Ni_Pd in Mg₅Pd (space group #157) (1 out of 12) was studied in r²SCAN, where its unit-cell edge length a equals 5.284 Å, its unit cell dimension c equals 4.812 Å, its mean distance between the dopant and its 12 nearest neighbours equals 2.967 Å and its ΔV/V (per-atom volumes) equals -0.204 %. Within GGA-PBEsol, kappa-Co₃AlC (space group #221) is found to have a unit-cell edge length a of 3.679 Å.